r2SCAN+rVV10 predicts that a free-standing (210) film of 4 cation layers cut from brookite (Pbca) TiO2 (indexed on a 9.2 × 5.4 × 5.1 Å cell, with 7 H2O taken up on each face per 73 Å² cell) (remark: not checked against measurements; these methods wrongly put other TiO2 phases below rutile) has an energy with respect to bulk rutile (P42/mnm) and gas-phase H2O at 0 K of -172.7 meV per cation and a bulk energy of the corresponding polymorph with respect to rutile (P42/mnm) of -15.8 meV per cation.
r2SCAN+rVV10 predicts that a substrate-free GeO2 film (tetragonal rutile, P42/mnm) with (001) orientation and 10 layers of cations (2×2 in-plane cell, uptake of 8 H2O per face per 78 Å²) (remark: not checked against measurements) has an energy with respect to bulk rutile (P42/mnm) and gas-phase H2O at 0 K of -104.9 meV per cation.